DFT results

According to PBE0-D3(BJ)//ωB97X-D3(BJ), the gas-phase dissociative ionization e⁻ + BCl3(NMe3) → BCl2(NMe3)⁺ + Cl + 2 e⁻ (remark: not checked against measurements) has a thermochemical threshold energy at 0 K of 10.08 eV. According to B2GP-PLYP-D3(BJ)//ωB97X-D3(BJ), dissociative ionization of gaseous BF(NH2)2 into B(NH2)2 + F⁺ + 2 e⁻ by electron impact (remark: not checked against measurements) has a thermochemical threshold energy at 0 K of 24.53 eV. According to r²SCAN-D4//ωB97X-D3(BJ), the gas-phase ion-pair formation e⁻ + MoMeCl5 → MoCl5⁻ + CH3⁺ + e⁻ (remark: not checked against measurements) has a thermochemical threshold energy at 0 K of 6.70 eV. At the B2GP-PLYP-D3(BJ)//ωB97X-D3(BJ) level, dissociative electron attachment to gas-phase RuF2Cl yielding F⁻ and RuFCl (remark: not checked against measurements) shows a thermochemical threshold energy at 0 K of -0.02 eV. At the B2GP-PLYP-D3(BJ)//ωB97X-D3(BJ) level, the gas-phase dissociative ionization e⁻ + CoCp(CO) → Co(CO) + Cp⁺ + 2 e⁻ (remark: not checked against measurements) shows a thermochemical threshold energy at 0 K of 12.26 eV. At the CCSD(T)//ωB97X-D3(BJ) level, the gas-phase DEA channel Ge(NH2)2 + e⁻ → Ge(NH2)⁻ + NH2 (remark: not checked against measurements) shows a thermochemical threshold energy at 0 K of 3.38 eV. At the B2GP-PLYP-D3(BJ)//ωB97X-D3(BJ) level, the gas-phase dissociative ionization e⁻ + Rh(MeCp)(CO)2 → Rh(CO)2 + MeCp⁺ + 2 e⁻ (remark: not checked against measurements; a ground state's spin is unsure) shows a thermochemical threshold energy at 0 K of 11.97 eV. At the PBE0-D3(BJ)//ωB97X-D3(BJ) level, the gas-phase dissociative ionization e⁻ + iBu → CH3CH(CH)CH3 + H⁺ + 2 e⁻ (parent molecule: isobutyl radical) (remark: not checked against measurements) shows a thermochemical threshold energy at 0 K of 18.13 eV. At the B2GP-PLYP-D3(BJ)//ωB97X-D3(BJ) level, the gas-phase dissociative ionization e⁻ + CaMe → Ca + CH3⁺ + 2 e⁻ (remark: not checked against measurements) shows a thermochemical threshold energy at 0 K of 11.14 eV. According to r²SCAN-D4//ωB97X-D3(BJ), dissociative ionization of gaseous SiFI2 into SiFI + I⁺ + 2 e⁻ by electron impact (remark: not checked against measurements) has a thermochemical threshold energy at 0 K of 12.09 eV. At the ωB97M-V//ωB97X-D3(BJ) level, the gas-phase dissociative electron attachment e⁻ + EtNH2 → NHEt⁻ + H (parent molecule: ethylamine) (remark: not checked against measurements) shows a thermochemical threshold energy at 0 K of 3.66 eV. According to PBE0-D3(BJ)//ωB97X-D3(BJ), the gas-phase dissociative electron attachment e⁻ + cod → C8H11⁻ (SMILES [CH]1/C=C\CC/C=C\C1) + H (parent molecule: 1,5-cyclooctadiene) (remark: not checked against measurements) has a thermochemical threshold energy at 0 K of 2.94 eV. According to B2GP-PLYP-D3(BJ)//ωB97X-D3(BJ), the gas-phase dissociative electron attachment e⁻ + WCl3(NH2) → WCl2(NH2) + Cl⁻ (remark: not checked against measurements) has a thermochemical threshold energy at 0 K of 0.32 eV. According to B2GP-PLYP-D3(BJ)//ωB97X-D3(BJ), the gas-phase DEA channel ZnCl(NC4H8) + e⁻ → ZnCl + NC4H8⁻ (ligand: pyrrolidino) (remark: not checked against measurements) has a thermochemical threshold energy at 0 K of 2.31 eV. According to PBE0-D3(BJ)//ωB97X-D3(BJ), the gas-phase DEA channel InCl2(OCH2CF3) + e⁻ → InCl2 + OCH2CF3⁻ (remark: not checked against measurements) has a thermochemical threshold energy at 0 K of 0.56 eV. At the B2GP-PLYP-D3(BJ)//ωB97X-D3(BJ) level, the gas-phase DEA channel Si2H5 + e⁻ → SiH2 + SiH3⁻ (remark: not checked against measurements) shows a thermochemical threshold energy at 0 K of 1.22 eV. At the CCSD(T)//ωB97X-D3(BJ) level, the dissociative (e,2e) ionization of gas-phase Ge(SiH3) to SiH3⁺ and neutral Ge (remark: not checked against measurements; an atom's spin-orbit lowering may be too small) shows a thermochemical threshold energy at 0 K of 10.40 eV. At the PBE0-D3(BJ)//ωB97X-D3(BJ) level, the gas-phase dissociative electron attachment e⁻ + HfBr(NMe2) → HfBr + NMe2⁻ (remark: not checked against measurements; the spin-orbit correction may lower a closed shell slightly too much) shows a thermochemical threshold energy at 0 K of 3.69 eV. According to B2GP-PLYP-D3(BJ)//ωB97X-D3(BJ), the gas-phase dissociative electron attachment e⁻ + RhCp(CO)(NCMe) → RhCp(CO)⁻ + MeCN (NCMe: acetonitrile) (remark: not checked against measurements) has a thermochemical threshold energy at 0 K of -0.15 eV. At the ωB97M-V//ωB97X-D3(BJ) level, the gas-phase dissociative ionization e⁻ + Al(OiPr)3 → Al(OiPr)2 + OiPr⁺ (rearranged) + 2 e⁻ (remark: not checked against measurements) shows a thermochemical threshold energy at 0 K of 10.65 eV. At the PBE0-D3(BJ)//ωB97X-D3(BJ) level, the gas-phase dissociative electron attachment e⁻ + ZnMe(CF3) → ZnMe⁻ + CF3 (remark: not checked against measurements) shows a thermochemical threshold energy at 0 K of 2.27 eV. According to B2GP-PLYP-D3(BJ)//ωB97X-D3(BJ), the gas-phase ion-pair formation e⁻ + SeMeBr → SeBr⁻ + CH3⁺ + e⁻ (remark: not checked against measurements) has a thermochemical threshold energy at 0 K of 9.87 eV. According to ωB97M-V//ωB97X-D3(BJ), the gas-phase dissociative ionization e⁻ + ZnCl2(py) → ZnCl(py) + Cl⁺ + 2 e⁻ (py: pyridine) (remark: not checked against measurements) has a thermochemical threshold energy at 0 K of 17.77 eV. At the B2GP-PLYP-D3(BJ)//ωB97X-D3(BJ) level, the gas-phase dissociative ionization e⁻ + MoCpCl2 → MoCpCl + Cl⁺ + 2 e⁻ (remark: not checked against measurements) shows a thermochemical threshold energy at 0 K of 16.67 eV. At the B2GP-PLYP-D3(BJ)//ωB97X-D3(BJ) level, the gas-phase dissociative ionization e⁻ + CoH(CO)2 → CoH(CO) + CO⁺ + 2 e⁻ (remark: not checked against measurements) shows a thermochemical threshold energy at 0 K of 14.90 eV. According to r²SCAN-D4//ωB97X-D3(BJ), dissociative ionization of gaseous SnFCl into SnCl + F⁺ + 2 e⁻ by electron impact (remark: not checked against measurements) has a thermochemical threshold energy at 0 K of 22.64 eV. At the PBE0-D3(BJ)//ωB97X-D3(BJ) level, the gas-phase dissociative ionization e⁻ + GaH2(NMe3) → GaH(NMe3)⁺ + H + 2 e⁻ (remark: not checked against measurements) shows a thermochemical threshold energy at 0 K of 8.56 eV. According to ωB97M-V//ωB97X-D3(BJ), the gas-phase electron–GaOI collision process yielding the GaO⁺ fragment ion, a neutral I atom and 2 free electrons (remark: not checked against measurements; unsure, as CCSD(T) disagrees) has a thermochemical threshold energy at 0 K of 12.18 eV. At the PBE0-D3(BJ)//ωB97X-D3(BJ) level, the electron-induced dipolar dissociation of gaseous IrOBr4 into O⁻ and IrBr4⁺ (remark: not checked against measurements) shows a thermochemical threshold energy at 0 K of 10.30 eV. According to ωB97M-V//ωB97X-D3(BJ), the gas-phase ion-pair formation e⁻ + Rh(MeCp)(C2H4) → Rh(C2H4)⁺ + MeCp⁻ + e⁻ (remark: not checked against measurements) has a thermochemical threshold energy at 0 K of 8.56 eV. At the r²SCAN-D4//ωB97X-D3(BJ) level, dissociative ionization of gaseous TiOBr2 into TiOBr + Br⁺ + 2 e⁻ by electron impact (remark: not checked against measurements) shows a thermochemical threshold energy at 0 K of 15.92 eV. According to B2GP-PLYP-D3(BJ)//ωB97X-D3(BJ), the gas-phase dissociative ionization e⁻ + MoO2(NEtMe) → MoO(NEtMe) + O⁺ + 2 e⁻ (remark: not checked against measurements) has a thermochemical threshold energy at 0 K of 20.50 eV.